First-principles data

Crystal & Symmetry & Theory & E_form [eV per atom] \\
\hline
ordered Mg₀.₄Zn₀.₆O & #44 & GGA-PBEsol & -1.93 \\